## detachment of CH<sub>2</sub>CHCH<sub>2</sub> from surface-bound Ru(CH<sub>2</sub>CHCH<sub>2</sub>), with both CH<sub>2</sub>CHCH<sub>2</sub> and Ru staying adsorbed, on Ru(0001)
RPBE//rev-vdW-DF2 results
remark: this method puts whole depositions too far uphill
energy change of the surface reaction, each species adsorbed on its own: 0.54 eV

## clean (111) facet of Cu, reaction Ru(dmbd)(CO)3 → Ru(dmbd)(CO)2* + CO* (Ru(dmbd)(CO)3 = tricarbonyl(2,3-dimethylbutadiene)ruthenium) at a full inhibitor layer of acetic acid (bound by AcOH → C2H3O2* + ½ H2; 6.7 per nm²), less one molecule per cell,, surface cell area 1.48 nm²
rev-vdW-DF2//r2SCAN+rVV10 results
remark: not checked against measurements; a product has no bond to the surface, and might desorb; a surface atom is drawn up, over an unknown barrier
ΔE<sub>rxn</sub> (separated reactants → adsorbed products): 0.78 eV

## AlFI<sub>3</sub>(ads) → AlFI<sub>2</sub>(ads) + I(ads) on RhAl(110) with mixed Al/Rh termination
rev-vdW-DF2 results
remark: this method puts whole depositions too far uphill; an adsorbate has partly split; a bond is so stretched that an adsorbate may be little more than its pieces
energy change of the surface reaction, each species adsorbed on its own: -0.44 eV

## a-MoO<sub>3</sub> with 4.1 OH/nm² (Mo native oxide model), reaction O-H* + HfCp(OMe)3 → O-Hf(OMe)3* + CpH (HfCp(OMe)3 = (cyclopentadienyl)trimethoxohafnium), surface cell area 1.46 nm²
rev-vdW-DF2//r2SCAN+rVV10 results
remark: not checked against measurements; one patch of a glass that a learned potential made
ΔE<sub>rxn</sub> (separated reactants → adsorbed products): -1.21 eV
reaction energy including product desorption, relative to the separated reactants: -0.98 eV
energy cost of desorbing the volatile by-product: 0.22 eV

## Cu<sub>2</sub>O(100) with 5.6×10¹⁴ cm⁻² bridging OH (copper native oxide model), reaction [C6H6N]* + Hf(NMe2)4 → NMe2* + [C6H6N]Hf(NMe2)3 (Hf(NMe2)4 = tetrakis(dimethylamido)hafnium) at a full inhibitor layer of aniline (bound by aniline + OH* → C6H6N* + H2O; 4.2 per nm²), less one molecule per cell,, surface cell area 1.43 nm²
HSE06-D3(BJ)//r2SCAN+rVV10 results
remark: not checked against measurements; the separated products may be too high
reaction energy including product desorption, relative to the separated reactants: 1.60 eV

## reaction Mo((CH3)3CN)2Cl2* → Mo(CH3C(CH2)(CH3)N)((CH3)3CN)Cl2* + H* on Mo(110) precovered with 6.8 N per nm², supercell area of 1.75 nm²
rev-vdW-DF2 results
remark: this method puts whole depositions too far uphill; the surface itself rearranges; the layer rearranges into a higher form than its reference, and a lower one may exist; it may split as it lands
energy change of the surface reaction, each species adsorbed on its own: -0.31 eV

## Ta(N(CH<sub>3</sub>)<sub>2</sub>)5* dissociation to Ta(N(CH<sub>3</sub>)<sub>2</sub>)4* + N(CH<sub>3</sub>)<sub>2</sub>* on the Si termination of TaSi<sub>2</sub>(10-12)
rev-vdW-DF2 results
remark: this method puts whole depositions too far uphill
energy change of the surface reaction, each species adsorbed on its own: -2.06 eV

## SiH<sub>3</sub>OC(CH<sub>3</sub>)(CHC(CH<sub>3</sub>)(O))* → SiH<sub>2</sub>OC(CH<sub>3</sub>)(CHC(CH<sub>3</sub>)(O))* + H* on Co(0001)
optB88-vdW//rev-vdW-DF2 results
remark: not checked against measurements; a lower, chelated state may have been missed
energy change of the surface reaction, each species adsorbed on its own: -1.95 eV